DFT results

When Ba2TiSnO6 (P4mm) (-1.5% uniaxial strain along [110]) is calculated with rigid-ion Morse (force field) (remark: doubtful), the E$_{strain}$ is 1.680 meV/atom and the tension-positive uniaxial stress is -2.710 GPa.
We ran DFT (PBEsol) on CdPd$_2$Li (Fm-3m) and found that its lowest q = 0 optical phonon frequency ν$_{opt}$ (minus sign if imaginary) is 130.2 cm-1.